Calculated properties

According to HSE06, rhombohedral SnPd₅ (R32) has a cell volume per atom of 15.6 A^3/atom.

At the HSE06 level, monoclinic SrTeF₆ (C2/m) shows a theoretical E_g^dir of 5.684 eV.

At the LDA level, a neutral Zr vacancy (14-fold site) in Zr6FeBi2 (P31m) (27-atom cell, from the pure elements) (remark: doubtful: it includes the strain energy of another functional's geometry) shows an E_f of 3.12 eV.

At the HISS level, the (112̄0) surface of rhombohedral GeSi₃C (R3̄m) (film thickness 3.6 Å) (remark: doubtful: it includes the strain energy of another functional's geometry) shows a surface energy per unit area of 1.00 J/m².

At the PBEsol+DMFT level, the (1 1 0) surface of tetragonal TaTi₂Ge (P4/mmm) (film thickness 4.7 Å) shows a largest persistent d-electron local moment in the paramagnet of 0.299 μ_B, a largest instantaneous d-electron local moment of 1.644 μ_B and a quasiparticle mass enhancement 1/Z of 1.189.

According to r²SCAN, orthorhombic ordered Zr₂ZnIn₀.₅Ga₀.₅ (Cmmm) (remark: doubtful: it includes the strain energy of another functional's geometry) has an energy relative to the composition-weighted average of Zr₂ZnIn and Zr₂ZnGa in their I4/mmm forms of 10.41 meV atom⁻¹.

According to r2SCAN+SOC, rhombohedral ordered W₀.₆₂₅Mo₀.₃₇₅ (R32) (remark: doubtful) has a density of electronic states g(E) within roughly 0.2 eV on either side of the Fermi level of 0.376 states/eV per atom.

At the r2SCAN+D3(BJ)-ATM level, YIr2P2 (P4/nmm) shows a theoretical band gap of 0.00 eV.